- hexagonal Ti$_{2}$BiAs (P6$_{3}$/mmc): r2SCAN unscreened free-electron (Drude) plasma energy 2.16 eV, lowest bulk plasmon energy 17.92 eV, α$_{s}$ (opaque sample) 47 %, visible transmittance T$_{vis}$ at a film thickness of 10 nm 22 %, width of the energy range where the principal components of Re ε differ in sign 0.00 eV, ⟨ε$_{2}$^inter⟩ (800–2500 nm) 34
- monoclinic NiCuGa (Cm): r2SCAN unscreened free-electron (Drude) plasma energy 6.60 eV, smallest principal Drude plasma energy ħω_p 5.93 eV, lowest bulk plasmon energy 15.13 eV, −ε$_{1}$/ε$_{2}$ at 633 nm 0.45, α$_{s}$ (opaque sample) 35 %, visible transmittance T$_{vis}$ at a film thickness of 10 nm 39 %
- trigonal Cs$_{3}$Sr(BO$_{3}$)$_{2}$ (P$\bar{3}$m1): r2SCAN unscreened free-electron (Drude) plasma energy 0.67 eV, smallest principal Drude plasma energy ħω_p 0.13 eV, lowest bulk plasmon energy 0.44 eV, width of the transparent region above the plasmon frequency 0.35 eV, α$_{s}$ (opaque sample) 92 %, visible transmittance T$_{vis}$ at a film thickness of 10 nm 99 %
- hexagonal BaAg$_{2}$ (P6/mmm): r2SCAN unscreened free-electron (Drude) plasma energy 4.06 eV, smallest principal Drude plasma energy ħω_p 3.26 eV, lowest bulk plasmon energy 7.64 eV, −ε$_{1}$/ε$_{2}$ at 633 nm 0.63, α$_{s}$ (opaque sample) 43 %, visible transmittance T$_{vis}$ at a film thickness of 10 nm 41 %
- orthorhombic Au$_{3}$SnBi$_{2}$ (Cmcm): r2SCAN+rVV10 unscreened free-electron (Drude) plasma energy 5.91 eV, smallest principal Drude plasma energy ħω_p 5.73 eV, lowest bulk plasmon energy 11.21 eV, −ε$_{1}$/ε$_{2}$ at 633 nm 0.73, α$_{s}$ (opaque sample) 25 %, visible transmittance T$_{vis}$ at a film thickness of 10 nm 23 %
- La2CoAu (Amm2): r2SCAN unscreened free-electron (Drude) plasma energy 3.98 eV, smallest principal Drude plasma energy ħω_p 3.73 eV, lowest bulk plasmon energy 11.22 eV, −ε$_{1}$/ε$_{2}$ at 633 nm 0.32, α$_{s}$ (opaque sample) 40 %, visible transmittance T$_{vis}$ at a film thickness of 10 nm 26 %
- Ba2Pd6GeSb (C2/m): r2SCAN unscreened free-electron (Drude) plasma energy 2.81 eV, smallest principal Drude plasma energy ħω_p 2.27 eV, lowest bulk plasmon energy 10.27 eV, α$_{s}$ (opaque sample) 49 %, visible transmittance T$_{vis}$ at a film thickness of 10 nm 28 %, width of the energy range where the principal components of Re ε differ in sign 0.00 eV
- tetragonal BaPd$_{2}$H$_{4}$ (I4$_{1}$/a): r2SCAN unscreened free-electron (Drude) plasma energy 2.47 eV, smallest principal Drude plasma energy ħω_p 2.19 eV, lowest bulk plasmon energy 19.98 eV, −ε$_{1}$/ε$_{2}$ at 633 nm 0.21, α$_{s}$ (opaque sample) 55 %, visible transmittance T$_{vis}$ at a film thickness of 10 nm 58 %
- hexagonal Hf$_{6}$IrIn$_{2}$ (P$\bar{6}$2m): r2SCAN unscreened free-electron (Drude) plasma energy 3.54 eV, smallest principal Drude plasma energy ħω_p 1.97 eV, lowest bulk plasmon energy 15.72 eV, α$_{s}$ (opaque sample) 46 %, visible transmittance T$_{vis}$ at a film thickness of 10 nm 27 %, width of the energy range where the principal components of Re ε differ in sign 0.00 eV
- monoclinic MgAg$_{2}$Au$_{2}$ (C2/m): r2SCAN unscreened free-electron (Drude) plasma energy 8.12 eV, smallest principal Drude plasma energy ħω_p 7.74 eV, −ε$_{1}$/ε$_{2}$ at 633 nm 2.9, α$_{s}$ (opaque sample) 19 %, visible transmittance T$_{vis}$ at a film thickness of 10 nm 46 %, width of the energy range where the principal components of Re ε differ in sign 0.00 eV
- hexagonal BaCuZn (P$\bar{6}$m2): r2SCAN unscreened free-electron (Drude) plasma energy 4.84 eV, smallest principal Drude plasma energy ħω_p 4.07 eV, lowest bulk plasmon energy 7.36 eV, −ε$_{1}$/ε$_{2}$ at 633 nm 1.1, α$_{s}$ (opaque sample) 33 %, visible transmittance T$_{vis}$ at a film thickness of 10 nm 42 %
- tetragonal Y$_{2}$VZnN (P4/mmm): r2SCAN unscreened free-electron (Drude) plasma energy 2.53 eV, smallest principal Drude plasma energy ħω_p 2.45 eV, lowest bulk plasmon energy 9.21 eV, α$_{s}$ (opaque sample) 49 %, visible transmittance T$_{vis}$ at a film thickness of 10 nm 28 %, width of the energy range where the principal components of Re ε differ in sign 0.00 eV
- tetragonal La$_{5}$GeSe$_{4}$ (I4/m): r2SCAN+rVV10 unscreened free-electron (Drude) plasma energy 4.18 eV, smallest principal Drude plasma energy ħω_p 4.03 eV, lowest bulk plasmon energy 1.38 eV, width of the transparent region above the plasmon frequency 0.00 eV, α$_{s}$ (opaque sample) 58 %, visible transmittance T$_{vis}$ at a film thickness of 10 nm 58 %
- Ti2ZnB2 (Cmmm): r2SCAN unscreened free-electron (Drude) plasma energy 3.69 eV, smallest principal Drude plasma energy ħω_p 3.29 eV, lowest bulk plasmon energy 11.12 eV, α$_{s}$ (opaque sample) 49 %, visible transmittance T$_{vis}$ at a film thickness of 10 nm 26 %, width of the energy range where the principal components of Re ε differ in sign 0.00 eV
- rhombohedral La$_{3}$MgRh$_{8}$ (R3m): r2SCAN unscreened free-electron (Drude) plasma energy 3.47 eV, smallest principal Drude plasma energy ħω_p 3.17 eV, lowest bulk plasmon energy 10.18 eV, −ε$_{1}$/ε$_{2}$ at 633 nm 0.32, α$_{s}$ (opaque sample) 36 %, visible transmittance T$_{vis}$ at a film thickness of 10 nm 22 %
- orthorhombic SrAg (Pnma): r2SCAN unscreened free-electron (Drude) plasma energy 3.75 eV, smallest principal Drude plasma energy ħω_p 3.12 eV, lowest bulk plasmon energy 4.29 eV, width of the transparent region above the plasmon frequency 0.00 eV, −ε$_{1}$/ε$_{2}$ at 633 nm 0.90, α$_{s}$ (opaque sample) 33 %
- tetragonal Ba$_{3}$Rh$_{4}$Ge$_{16}$ (I4/mmm): r2SCAN unscreened free-electron (Drude) plasma energy 3.10 eV, smallest principal Drude plasma energy ħω_p 2.52 eV, α$_{s}$ (opaque sample) 43 %, visible transmittance T$_{vis}$ at a film thickness of 10 nm 22 %, ⟨ε$_{2}$^inter⟩ (800–2500 nm) 36
- rhombohedral Cu$_{2}$AuSn$_{4}$ (R$\bar{3}$m): r2SCAN unscreened free-electron (Drude) plasma energy 7.32 eV, smallest principal Drude plasma energy ħω_p 6.65 eV, lowest bulk plasmon energy 13.66 eV, −ε$_{1}$/ε$_{2}$ at 633 nm 0.85, α$_{s}$ (opaque sample) 22 %, visible transmittance T$_{vis}$ at a film thickness of 10 nm 15 %
- orthorhombic Ba$_{2}$CaIr (Immm): r2SCAN+rVV10 unscreened free-electron (Drude) plasma energy 2.28 eV, smallest principal Drude plasma energy ħω_p 2.14 eV, lowest bulk plasmon energy 5.91 eV, α$_{s}$ (opaque sample) 55 %, visible transmittance T$_{vis}$ at a film thickness of 10 nm 44 %, width of the energy range where the principal components of Re ε differ in sign 0.00 eV
- rhombohedral Sc$_{3}$Ni$_{8}$Ga (R3m): r2SCAN unscreened free-electron (Drude) plasma energy 2.97 eV, smallest principal Drude plasma energy ħω_p 2.71 eV, lowest bulk plasmon energy 13.02 eV, −ε$_{1}$/ε$_{2}$ at 633 nm 0.42, α$_{s}$ (opaque sample) 37 %, visible transmittance T$_{vis}$ at a film thickness of 10 nm 24 %
- Er4Os7Ge6 (Im-3m): r2SCAN unscreened free-electron (Drude) plasma energy 2.60 eV, lowest bulk plasmon energy 20.44 eV, α$_{s}$ (opaque sample) 49 %, visible transmittance T$_{vis}$ at a film thickness of 10 nm 27 %, ⟨ε$_{2}$^inter⟩ (800–2500 nm) 25
- HfAu2 (I4/mmm): r2SCAN unscreened free-electron (Drude) plasma energy 3.33 eV, smallest principal Drude plasma energy ħω_p 2.83 eV, lowest bulk plasmon energy 11.03 eV, α$_{s}$ (opaque sample) 50 %, visible transmittance T$_{vis}$ at a film thickness of 10 nm 24 %, width of the energy range where the principal components of Re ε differ in sign 0.00 eV
- MoPd2Zn (P4/mmm): r2SCAN unscreened free-electron (Drude) plasma energy 3.67 eV, smallest principal Drude plasma energy ħω_p 3.60 eV, lowest bulk plasmon energy 19.39 eV, −ε$_{1}$/ε$_{2}$ at 633 nm 0.15, α$_{s}$ (opaque sample) 36 %, visible transmittance T$_{vis}$ at a film thickness of 10 nm 18 %
- rhombohedral BaMgZnGa (R3m): r2SCAN unscreened free-electron (Drude) plasma energy 3.49 eV, smallest principal Drude plasma energy ħω_p 2.58 eV, lowest bulk plasmon energy 9.83 eV, −ε$_{1}$/ε$_{2}$ at 633 nm 0.45, α$_{s}$ (opaque sample) 44 %, visible transmittance T$_{vis}$ at a film thickness of 10 nm 34 %